According to GGA-PBEsol, a (100)-oriented monoclinic Hf<sub>2</sub>RuAu<sub>6</sub> surface (space group C2/m) (thickness t = 12.0 Å) has a γ<sub>surf</sub> of 1.5 J/m^2.

At the r2SCAN+rVV10 level, a Ni substitutional on Pd in trigonal Mg<sub>5</sub>Pd (space group P31m) (1 out of 12) (remark: doubtful: it includes the strain energy of another functional's geometry) shows a substitutional energy of 1.6 eV.

At the HSE level, monoclinic ordered Ga<sub>0.4</sub>Al<sub>0.6</sub>Sb (space group Cm) shows an atomic volume of 29 A^3/atom.

According to HSE06+D3, a nanosheet of trigonal ordered In<sub>0.5</sub>Ga<sub>0.5</sub>Te (space group P3m1) (1 ML) has a calculated energy band gap of 2.1 eV.

At the BEEF-vdW level, Cr substituting for Mn in MnIr2Ga (space group Fm-3m) (1 in 8) shows an average DOS within approximately ±0.4 eV of the Fermi level of 0.509 states/eV per atom, an electron spin polarization in an energy window around E<sub>F</sub> of 87.65 %, a total spin magnetic moment of the cell of 31.28 μB and a highest spin moment of any atom of 3.463 μB.

According to HSEsol, a (001)-oriented monoclinic Pd<sub>2</sub>Au<sub>2</sub>AgCu<sub>2</sub> surface (space group C2/m) (thickness t = 5.9 Å) (remark: doubtful: it includes the strain energy of another functional's geometry) has a γ<sub>surf</sub> of 1.5 J/m^2.

According to OFR2, MgLa2IrRh2Ga4 (space group I212121) (remark: doubtful: it includes the strain energy of another functional's geometry) has a heat of formation of -0.7 eV/atom.

According to r²SCAN, a neutral Zn vacancy (8-fold site) in SrMg6Zn4 (space group P-6m2) (33-atom cell, from the pure elements) has an E<sub>form</sub> of 1.1 eV.

At the HSE level, a neutral F vacancy in CsHgBiF6 (space group P312) (27-atom cell) shows a calculated largest energy gap near the Fermi level of 1.779 eV, a calculated energy gap between occupied and unoccupied states of 1.594 eV and a total spin magnetic moment of the cell of 1 μB.

According to TASK, Pb substituting for As (site 3 of 3) in Ca2TiNi3As4 (space group C222) (1 in 12) (remark: doubtful: the average over energy may be far from the value at the Fermi level itself, and can even change the other way) has an average DOS within approximately ±0.4 eV of the Fermi level of 0.404 states/eV per atom.

At the r²SCAN level, a Hg substitutional on Ag in triclinic AgTl<sub>2</sub>AsSe<sub>4</sub> (space group P1) (1 out of 4) shows a calculated largest energy gap near the Fermi level of 1.106 eV and a calculated energy gap between occupied and unoccupied states of 0.000 eV.

According to HSE, tetragonal BaSr<sub>4</sub>Ca<sub>4</sub> (space group I4/mmm) has an average DOS within approximately ±0.4 eV of the Fermi level of 0.975 states/eV per atom.

At the r2SCAN+rVV10 level, a (100)-oriented tetragonal CaNiAsN surface (space group P4/nmm) (thickness t = 3.7 Å) shows a γ<sub>surf</sub> of 1.3 J/m^2.

At the HSE level, a (11-20)-oriented rhombohedral ordered Hf<sub>0.5</sub>Ti<sub>0.5</sub>N surface (space group R-3m) (thickness t = 7.7 Å) shows an E<sub>vac</sub> − E<sub>F</sub> of 2.8 eV.

According to GGA-PBEsol, the neutral H vacancy in monoclinic NaOH (cell size N<sub>atoms</sub> = 24) has a total spin magnetic moment of the cell of 1 μB and a highest spin moment of any atom of 0.711 μB.

At the Stillinger-Weber (force field) level, orthorhombic ordered Cd<sub>0.2</sub>Zn<sub>0.8</sub>S<sub>0.4</sub>Se<sub>0.6</sub> (space group Imm2) (remark: without LO-TO splitting) shows a highest-frequency Γ mode without LO–TO splitting of 438 1/cm.